Simulation summary

Task: estimate the LAK on r2SCAN geometries result for an O atom (bonded to 1 In and 2 Ga; to 2 In and 2 Ga without the defect; 3.65 Å from the defect) at interstitial H (charge +1; as a hydroxyl; nearest metals Zn at 2.4 Å, In at 2.6 Å, Ga at 2.6 Å, In at 2.8 Å and In at 2.9 Å) in amorphous InGaZnO4 (cooled at 270 K/ps) (remark: such values missed their lab check; a learned potential made the glass).
Answer: ¹⁷O QCC (C_Q) 3.44 MHz